{"formula": "LiTa27O27", "sg": "P4/mmm", "case": "plane: (0 0 1), along: 1 0 0", "xc": "r2SCAN", "ideal shear strength of the (001) planes along a [GPa]": 30.4, "shear strain at the peak stress [%]": 30}
{"formula": "RbK3Na2Al2H12", "sg": "Pn-3m", "xc": "r2SCAN", "net magnetic moment [μB/atom]": 0.0}
{"formula": "GeC", "sg": "P2_1/m", "xc": "r²SCAN+rVV10", "volume [Å³/atom]": 16}
{"formula": "Bi4Fe3O12", "sg": "I-43d", "xc": "r²SCAN+U", "density [g/cm³]": 7.27, "energy above competing phases [meV/atom]": 161}
{"formula": "Fe3Pt", "sg": "Fm-3m", "xc": "r2SCAN", "density [g/cm³]": 11.59, "cohesive energy [eV/atom]": 5.10, "states at Fermi level [per eV per atom]": 0.577}
{"formula": "PbPtSe", "sg": "P2_13", "case": "(100) surface", "xc": "r2SCAN", "work function [eV]": 4.5}
{"formula": "MnSc2N3", "sg": "C2/m", "xc": "r2SCAN", "volume [Å³/atom]": 11}
{"formula": "breithauptite (NiSb)", "sg": "P6_3/mmc", "case": "(21-31) surface, spin polarisation off", "xc": "r2SCAN", "work function [eV]": 4.6}
{"formula": "Be4BC2", "sg": "R-3m", "xc": "r2SCAN", "volume [Å³/atom]": 7}
{"formula": "GeTaS4", "sg": "I-42m", "xc": "r²SCAN+rVV10", "net magnetic moment [μB/atom]": 0.0}
{"formula": "CuAuTa2Se5", "sg": "P2_1/m", "xc": "r²SCAN+rVV10", "formation energy [eV/atom]": -0.6}
{"formula": "Zr2Co2In", "sg": "P4/mbm", "xc": "r2SCAN", "bulk modulus [GPa]": 122}
{"formula": "NbNF2", "sg": "P21/c", "xc": "r²SCAN+rVV10", "volume [Å³/atom]": 13}
{"formula": "Ba2HgSb2", "sg": "Ibam", "xc": "r2SCAN", "net magnetic moment [μB/atom]": 0.0}
{"formula": "NaInS2", "sg": "P-4m2", "case": "(100) surface", "xc": "r2SCAN", "surface energy [J/m2]": 0.4}
{"formula": "ThTiO4", "sg": "I4_1/a", "xc": "AFQMC on the volume (against r²SCAN)", "correction by AFQMC to the volume [%]": -0.1}
{"formula": "CuV8O20", "sg": "P2/m", "case": "(100) surface", "xc": "r2SCAN", "remark": "perhaps lowered by a distortion", "surface energy [J/m2]": 0.2}
{"formula": "Ti2VMoB8", "sg": "R3m", "xc": "r2SCAN", "shear modulus [GPa]": 255, "Young's modulus [GPa]": 584}
{"formula": "TiIrO4", "sg": "Pc", "case": "no spin", "xc": "r2SCAN", "volume [Å³/atom]": 11}
{"formula": "Y2Mn3Si", "sg": "R-3m", "xc": "r2SCAN", "formation energy [eV/atom]": -0.3}
{"formula": "Ca2Mg7Tc(CN2)10", "sg": "P-3m1", "xc": "r2SCAN", "formation energy [eV/atom]": -0.7}
{"formula": "BaCo8RuSi4", "sg": "I4/mcm", "case": "(101) surface", "xc": "r2SCAN", "surface energy [J/m2]": 1.7}
{"formula": "MnP-type FeS", "experiment": "FeS (hexagonal): ordered moment = 4 μB (for Fe, neutron diffraction)", "xc": "r²SCAN+rVV10", "largest atomic moment [μB]": 3.16, "magnetisation [T]": 0.00, "lead of parallel spins over the best other order [meV per magnetic atom]": -199}
{"formula": "V3W5Cu2", "sg": "P4/nmm", "xc": "r2SCAN", "remark": "the magnetic order is undecided", "largest atomic moment [μB]": 0.93, "lead of parallel spins over the best other order [meV per magnetic atom]": 0.0}